Simulation summary

Compound & Symmetry & Case & experimental value & Theory & Result \\
\hline
Li2Pd4ZnSn & R-3m & Ag substituting for Zn, 1 in 4 & - & r2SCAN & density of states within about 0.4 eV of the Fermi energy 0.347 states/eV per atom \\
AgCuIn$_{4}$ & #97 & - & - & r²SCAN+D3(BJ) & density of states within about 0.4 eV of the Fermi energy 0.373 states/eV per atom \\
AuCo$_{3}$ & #221 & - & - & PBE & density of states within about 0.4 eV of the Fermi energy 1.112 states/eV per atom; degree of spin polarisation around E$_{F}$ -74.60 %; Voigt–Reuss–Hill shear modulus 92.48 GPa; Hill Young's modulus E$_{H}$ 237.9 GPa; maximum phonon frequency at Γ (simulation cell) 223.0 cm⁻¹; maximum local spin moment 1.803 μ_B \\
Al$_{5}$Ta$_{3}$ & #123 & neutral tantalum vacancy defect (site 1 of 3), supercell of 32 atoms & - & r2SCAN & density of states within about 0.4 eV of the Fermi energy 0.460 states/eV per atom \\
rock-salt SnSb & Fm-3m & neutral Sb-on-Sn antisite, 32-atom cell & - & r2SCAN & density of states within about 0.4 eV of the Fermi energy 0.427 states/eV per atom \\
CSi$_{3}$ & #115 & substitutional cobalt impurity at the silicon site (next to 2 C), 1 in every 24 substituted & - & GFN1-xTB (tight binding) & density of states within about 0.4 eV of the Fermi energy 0.260 states/eV per atom \\
Hf2ZrBC2 & P3m1 & Nb substituting for Zr, 1 in 4 & - & PBE & density of states within about 0.4 eV of the Fermi energy 0.248 states/eV per atom \\
BaAl4 & I4/mmm & Si substituting for Al (4-fold site), 3.12% Si & - & r²SCAN+rVV10 & density of states within about 0.4 eV of the Fermi energy 0.259 states/eV per atom \\
HfSe$_{3}$TeZr & #156 & substitutional arsenic impurity at the tellurium site, 1 in every 4 substituted & - & r²SCAN+D3(BJ) & density of states within about 0.4 eV of the Fermi energy 0.186 states/eV per atom \\
C$_{4}$Ti$_{3}$W & #166 & - & - & r2SCAN & density of states within about 0.4 eV of the Fermi energy 0.253 states/eV per atom \\
Fe5Si3 & P63/mcm & - & ordered moment = 1.05 μB (Mn5Si3 type, for Fe, one of two inequivalent Fe sites) & PW91 & density of states within about 0.4 eV of the Fermi energy 0.845 states/eV per atom; degree of spin polarisation around E$_{F}$ -34.19 %; maximum local spin moment 1.683 μ_B \\
ordered TiSi$_{0.75}$Ge$_{0.25}$ & #10 & neutral silicon vacancy defect (site 2 of 3), supercell of 32 atoms & - & LDA & density of states within about 0.4 eV of the Fermi energy 0.664 states/eV per atom \\